First-principles data

Calculations on the reaction SiH2I2* → SiHI2* + H* on Si-terminated PtSi(011) (axes b < a < c) with harmonic transition-state theory on r2SCAN+rVV10//rev-vdW-DF2 (remark: the same calculation in rev-vdW-DF2 missed its lab check on barriers; the barrier may be too low, as DFT didn't follow the whole path) yield a log10 kf(200 °C) in s⁻¹ of 9.8, a log10 kf(300 °C) in s⁻¹ of 10.3, a log10 kf(400 °C) in s⁻¹ of 10.6, a lg(k_rev/s⁻¹) at 300 °C, site-normalised, unit coverages of -3.6 and a log10 of the probability of reaction per surface impingement from the gas at 300 °C of -1.3. With harmonic transition-state theory on RPBE//rev-vdW-DF2, we obtain for the formation of AlF* and CH3CH(CH2)CH3* from Al(CH3CH(CH2)CH3)F* on the Al3Ta(110) surface terminated by aluminum (remark: the saddle has no imaginary mode on a rigid slab) a log10 kf(200 °C) in s⁻¹ of 5.3, a log10 kf(300 °C) in s⁻¹ of 6.7, a log10 kf(400 °C) in s⁻¹ of 7.7 and a lg(k_rev/s⁻¹) at 300 °C, site-normalised, unit coverages of 10.8. Calculations on CH3CO* dissociation to CH3C* + O* at the (211) surface of iridium with harmonic transition-state theory on optB88-vdW//rev-vdW-DF2 (remark: the same calculation in rev-vdW-DF2 missed its lab check on barriers) yield a log10 kf(200 °C) in s⁻¹ of -1.2, a log10 kf(300 °C) in s⁻¹ of 1.2, a log10 kf(400 °C) in s⁻¹ of 2.8 and a lg(k_rev/s⁻¹) at 300 °C, site-normalised, unit coverages of -0.9. Calculations on CH3CHCHC* dissociation to CH2CHCHC* + H* at the (0001) surface of ruthenium with harmonic transition-state theory on rev-vdW-DF2 (remark: this method missed its lab check on barriers) yield a log10 kf(200 °C) in s⁻¹ of 9.7, a log10 kf(300 °C) in s⁻¹ of 10.2, a log10 kf(400 °C) in s⁻¹ of 10.5 and a lg(k_rev/s⁻¹) at 300 °C, site-normalised, unit coverages of 6.0. With harmonic transition-state theory on r2SCAN+rVV10//rev-vdW-DF2, we obtain for C2H4* → CH2CH* + H* on Rh(111) already carrying 4.0 × 10¹⁴ C adatoms/cm² (1.01 nm² surface supercell) (remark: the same calculation in rev-vdW-DF2 missed its lab check on clean surfaces' barriers; the slab's lower magnetic state isn't used) a log10 kf(200 °C) in s⁻¹ of 7.8, a log10 kf(300 °C) in s⁻¹ of 8.5, a log10 kf(400 °C) in s⁻¹ of 9.1 and a lg(k_rev/s⁻¹) at 300 °C, site-normalised, unit coverages of 9.2. Calculations on MoN(CO)* dissociation to Mo(CO)* + N* at the (110) surface of molybdenum with harmonic transition-state theory on optB88-vdW//rev-vdW-DF2 (remark: the same calculation in rev-vdW-DF2 missed its lab check on barriers) yield a log10 kf(200 °C) in s⁻¹ of 6.3, a log10 kf(300 °C) in s⁻¹ of 7.4, a log10 kf(400 °C) in s⁻¹ of 8.2 and a lg(k_rev/s⁻¹) at 300 °C, site-normalised, unit coverages of 11.0. Calculations on the reaction CH2CH* → CH2C* + H* on Si-terminated NbSi2(10-12) with harmonic transition-state theory on optB88-vdW//rev-vdW-DF2 (remark: the same calculation in rev-vdW-DF2 missed its lab check on barriers; the barrier may be far too high, as the path may not begin at the reactant's lowest pose) yield a log10 kf(200 °C) in s⁻¹ of 5.8, a log10 kf(300 °C) in s⁻¹ of 7.1, a log10 kf(400 °C) in s⁻¹ of 8.0 and a lg(k_rev/s⁻¹) at 300 °C, site-normalised, unit coverages of 5.2. Calculations on scission of chemisorbed CH3C(C)CCH2 into adsorbed CH3CC and adsorbed CH2C on CsCl-type RuSi(110) with Ru/Si termination with harmonic transition-state theory on RPBE//rev-vdW-DF2 yield a log10 kf(200 °C) in s⁻¹ of 2.2, a log10 kf(300 °C) in s⁻¹ of 4.3, a log10 kf(400 °C) in s⁻¹ of 5.8 and a lg(k_rev/s⁻¹) at 300 °C, site-normalised, unit coverages of 6.5. Calculations on the reaction CH3CCH* → CH3CC* + H* on Al-terminated γ-TiAl(110) with harmonic transition-state theory on rev-vdW-DF2 (remark: this method missed its lab check on barriers) yield a log10 kf(200 °C) in s⁻¹ of 9.1, a log10 kf(300 °C) in s⁻¹ of 9.8, a log10 kf(400 °C) in s⁻¹ of 10.3, a lg(k_rev/s⁻¹) at 300 °C, site-normalised, unit coverages of 6.1 and a log10 of the probability of reaction per surface impingement from the gas at 300 °C of 0.0. Calculations on the surface reaction Ta(N(CH3)2)(ads) → Ta(ads) + N(CH3)2(ads) on TaSi2(10-12) (Si termination) with harmonic transition-state theory on r2SCAN+rVV10//rev-vdW-DF2 (remark: the same calculation in rev-vdW-DF2 missed its lab check on barriers; the surface itself rearranges) yield a log10 kf(200 °C) in s⁻¹ of -1.0, a log10 kf(300 °C) in s⁻¹ of 1.2, a log10 kf(400 °C) in s⁻¹ of 2.7 and a lg(k_rev/s⁻¹) at 300 °C, site-normalised, unit coverages of 9.1. Calculations on Cl abstraction from CuCl* by Al(CH3CH(CH2)CH3)3* to produce Cu* and Al(CH3CH(CH2)CH3)3Cl* on the Al-terminated θ-CuAl2(001) slab with harmonic transition-state theory on r2SCAN+rVV10//rev-vdW-DF2 (remark: the same calculation in rev-vdW-DF2 missed its lab check on barriers; only an estimate, as no saddle converged; further bonds break past the saddle) yield a log10 of the forward reaction rate per site in s⁻¹ at unit coverages and 200 °C of 1.0, a log10 of the forward reaction rate per site in s⁻¹ at unit coverages and 300 °C of 2.8 and a log10 of the forward reaction rate per site in s⁻¹ at unit coverages and 400 °C of 4.0. Calculations on *MoNI2 + *H → *MoNI + *HI over Mo/N-terminated β-phase Mo2N(001) with harmonic transition-state theory on optB88-vdW//rev-vdW-DF2 (remark: the same calculation in rev-vdW-DF2 missed its lab check on barriers; only an estimate, as no saddle converged) yield a log10 of the forward reaction rate per site in s⁻¹ at unit coverages and 200 °C of -8.0, a log10 of the forward reaction rate per site in s⁻¹ at unit coverages and 300 °C of -4.4, a log10 of the forward reaction rate per site in s⁻¹ at unit coverages and 400 °C of -1.8 and a lg(k_rev/s⁻¹) at 300 °C, site-normalised, unit coverages of 10.9. With harmonic transition-state theory on optB88-vdW//rev-vdW-DF2, we obtain for TiNBr3* decomposition to TiBr3* + N* on the mixed N–Ti termination of TiN(100) (remark: the same calculation in rev-vdW-DF2 missed its lab check on barriers; the saddle has no imaginary mode on a rigid slab) a log10 kf(200 °C) in s⁻¹ of -14.7, a log10 kf(300 °C) in s⁻¹ of -9.9, a log10 kf(400 °C) in s⁻¹ of -6.5 and a lg(k_rev/s⁻¹) at 300 °C, site-normalised, unit coverages of 11.9. With harmonic transition-state theory on optB88-vdW//rev-vdW-DF2, we obtain for CH3CHCH2N(CH3)CH3(ads) → CH3CCH2N(CH3)CH3(ads) + H(ads) on NiSi(111) with mixed Ni/Si termination (remark: the same calculation in rev-vdW-DF2 missed its lab check on barriers) a log10 kf(200 °C) in s⁻¹ of -0.1, a log10 kf(300 °C) in s⁻¹ of 2.2, a log10 kf(400 °C) in s⁻¹ of 3.8 and a lg(k_rev/s⁻¹) at 300 °C, site-normalised, unit coverages of 0.9. With harmonic transition-state theory on RPBE//rev-vdW-DF2, we obtain for the reaction MoCl4* + Si* → MoCl3* + SiCl* on Si-terminated Mo3Si(110) a log10 of the forward reaction rate per site in s⁻¹ at unit coverages and 200 °C of 8.6, a log10 of the forward reaction rate per site in s⁻¹ at unit coverages and 300 °C of 9.4, a log10 of the forward reaction rate per site in s⁻¹ at unit coverages and 400 °C of 9.9 and a lg(k_rev/s⁻¹) at 300 °C, site-normalised, unit coverages of 3.9. With harmonic transition-state theory on rev-vdW-DF2, we obtain for the elementary step Ta(NH2)Cl* → Ta(HCl)(NH)* on the N termination of ε-TaN(10-11) (remark: this method missed its lab check on barriers) a log10 kf(200 °C) in s⁻¹ of -15.7, a log10 kf(300 °C) in s⁻¹ of -10.5, a log10 kf(400 °C) in s⁻¹ of -6.9 and a log10 of the reverse rate coefficient in s⁻¹ at 300 °C of 8.5. Calculations on the reaction SiCl(CH3)2* → SiClCH3* + CH3* on W(110) with harmonic transition-state theory on RPBE//rev-vdW-DF2 (remark: further bonds break past the saddle) yield a log10 kf(200 °C) in s⁻¹ of 6.8, a log10 kf(300 °C) in s⁻¹ of 7.9, a log10 kf(400 °C) in s⁻¹ of 8.6 and a lg(k_rev/s⁻¹) at 300 °C, site-normalised, unit coverages of 6.9. Calculations on the Langmuir–Hinshelwood step SiCH3(a) + H(a) → CH4(a) + Si(a) on the Ni-terminated (100) face of delta-phase Ni2Si (cell edges ordered b < a < c) with harmonic transition-state theory on rev-vdW-DF2 (remark: this method missed its lab check on barriers) yield a log10 of the forward reaction rate per site in s⁻¹ at unit coverages and 200 °C of -8.4, a log10 of the forward reaction rate per site in s⁻¹ at unit coverages and 300 °C of -4.6 and a log10 of the forward reaction rate per site in s⁻¹ at unit coverages and 400 °C of -2.0. With harmonic transition-state theory on RPBE//rev-vdW-DF2, we obtain for the reaction CHNH2* → NH2* + CH* on Al-terminated Al3Ti(110) a log10 kf(200 °C) in s⁻¹ of 8.4, a log10 kf(300 °C) in s⁻¹ of 9.4, a log10 kf(400 °C) in s⁻¹ of 10.0 and a lg(k_rev/s⁻¹) at 300 °C, site-normalised, unit coverages of -1.7. Calculations on the Langmuir–Hinshelwood reaction between Al(N(CH3)2)3* and ScCl3* yielding Al(N(CH3)2)3Cl* and ScCl2* on the Al/Sc-terminated Al3Sc(111) slab with harmonic transition-state theory on rev-vdW-DF2 (remark: this method missed its lab check on barriers) yield a log10 of the forward reaction rate per site in s⁻¹ at unit coverages and 200 °C of -1.5, a log10 of the forward reaction rate per site in s⁻¹ at unit coverages and 300 °C of 0.9, a log10 of the forward reaction rate per site in s⁻¹ at unit coverages and 400 °C of 2.6 and a lg(k_rev/s⁻¹) at 300 °C, site-normalised, unit coverages of 9.5. Calculations on the dissociation step *SiCl(CH3)2 → *SiClCH3 + *CH3 on the (0001) facet of Co with harmonic transition-state theory on RPBE//rev-vdW-DF2 yield a log10 kf(200 °C) in s⁻¹ of 4.6, a log10 kf(300 °C) in s⁻¹ of 5.9, a log10 kf(400 °C) in s⁻¹ of 6.8 and a lg(k_rev/s⁻¹) at 300 °C, site-normalised, unit coverages of 7.2. With harmonic transition-state theory on RPBE//rev-vdW-DF2, we obtain for the reaction cyclo[CH(SiCl)CHCHCHCH]* → cyclo[CH(Si)CHCHCHCH]* + Cl* on Si-terminated C49-TiSi2(021) (axes a < c < b) a log10 kf(200 °C) in s⁻¹ of 4.6, a log10 kf(300 °C) in s⁻¹ of 6.0, a log10 kf(400 °C) in s⁻¹ of 6.9 and a lg(k_rev/s⁻¹) at 300 °C, site-normalised, unit coverages of 0.5. With harmonic transition-state theory on rev-vdW-DF2, we obtain for the dissociation step *NiO(CH2CHCH2) → *NiO + *CH2CHCH2 on the (111) facet of Ni (remark: this method missed its lab check on barriers) a log10 kf(200 °C) in s⁻¹ of 5.5, a log10 kf(300 °C) in s⁻¹ of 6.9, a log10 kf(400 °C) in s⁻¹ of 7.8 and a lg(k_rev/s⁻¹) at 300 °C, site-normalised, unit coverages of 10.3.